[DFT-PBEsol] BaSrS2O8 (P-3m1): bulk elastic modulus = 53 GPa
[DFT-r2SCAN] Ni3Cd (I4/mmm), in the Ni3Ga lattice: bulk elastic modulus = 304 GPa
[EAM (force field)] Co2Pt7 (Fmmm): bulk elastic modulus = 279 GPa
[DFT-r2SCAN] Sr4RhAg3 (R-3m), in the Ca4RhAg3 lattice: bulk elastic modulus = 72 GPa